3C-silicon carbide in F-43m, Fe on the Si site, neutral charge state, defect density 1×10²⁰ cm⁻³ by PBEsol (partly with r2SCAN force constants) + T-matrix and Boltzmann transport (remark: the same calculation in r2SCAN missed its lab check; from a small supercell, whose images affect the defect strongly) => mean phonon-defect scattering rate from the mass change alone (2 THz) 0.081 ns⁻¹, mean phonon-defect scattering rate from the mass change alone (3 THz) 0.50 ns⁻¹, mean phonon-defect scattering rate from the mass change alone (4 THz) 2.1 ns⁻¹, mean phonon-defect scattering rate from the mass change alone (6 THz) 30 ns⁻¹, mean phonon-defect scattering rate from the mass change alone (8 THz) 83 ns⁻¹, mean phonon-defect scattering rate from the mass change alone (12 THz) 37 ns⁻¹